First-principles data

| crystal | case | functional | remark | result |
|---|---|---|---|---|
| isolated P adatom on an unsupported hBN monolayer | - | r2SCAN+rVV10+SOC | the conduction band edge is a weakly bound state; such values missed their lab check | transition level ε(1+/0) measured down from the CBM 4.90 eV; transition level ε(0/1-) measured down from the CBM 1.69 eV |
| a-InGaZnO4 (cooled at 3 K/ps) with interstitial O | at a site where it rests at charge 0 as a peroxide ion, with O bonded to Ga at 2.06 Å, In at 2.37 Å, In at 2.44 Å, and O bonded to Ga at 1.86 Å, In at 2.44 Å | HISS | a learned potential made the glass; not checked against measurements, and a related check on crystals missed; a single hole may be bound too weakly; one site in one model; includes a lasting rearrangement of the glass | transition level ε(0/1-) measured down from the CBM 0.83 eV; transition level ε(0/1-) measured from the VBM 2.67 eV |
| an interstitial O2 molecule in amorphous In-Ga-Zn oxide (In:Ga:Zn = 5:1:3) | mean over sites beside voids | HSE06 hybrid DFT | a learned potential made the glass; not checked against measurements, and a related check on crystals missed | transition level ε(0/1-) measured down from the CBM 0.48 eV; transition level ε(1-/2-) measured down from the CBM 0.11 eV |
| substitutional Cl on the O site in amorphous In-Zn-O (In:Zn = 1:2) | averaged across sites | HSE06 (relaxed in HSE06) | a learned potential made the glass; not checked against measurements; some of its traps are shallow in r2SCAN, and may ionise in a larger cell | transition level ε(1+/1-) measured down from the CBM -0.86 eV |
| missing oxygen atom in amorphous In-Zn oxide with an In-to-Zn atomic ratio of 5:1 | 174-atom model no. 5 | r2SCAN meta-GGA | a learned potential made the glass; not checked against measurements; the RPA puts such levels lower in energy; corrected for the glass's own relaxation; the neutral vacancy may ionise in a larger cell | (+2/0) charge transition level below the conduction band minimum, between the most stable site of each charge state -0.64 eV |
| peroxide O-O dimer (self-trapped holes, defect charge +2) in amorphous In-Ga-O (1:5 In:Ga) | within a few Å of a VBM O site, initial bonds: O–Ga 1.84 Å, O–Ga 1.89 Å, O–Ga 1.95 Å | DD-PBE0 | a learned potential made the glass; not checked against measurements, and a related check on crystals missed; one site in one model | transition level ε(2+/0) measured down from the CBM 2.51 eV; transition level ε(2+/0) measured from the VBM 1.81 eV |
| substitutional F at the O site in a-InGaZnO with In:Ga:Zn = 1:4:1 | O site originally coordinated by three Ga at 1.85, 1.90 and 2.13 Å and one Zn at 2.20 Å | HISS | a learned potential made the glass; not checked against measurements; one site in one model | transition level ε(1+/1-) measured down from the CBM -0.35 eV |
| substitutional N on the O site in amorphous In-Zn-O (In:Zn = 1:5) | averaged across sites | HSE06 hybrid DFT | a learned potential made the glass; not checked against measurements, and a related check on crystals missed; the RPA puts such levels lower in energy | transition level ε(1+/1-) measured down from the CBM 0.59 eV |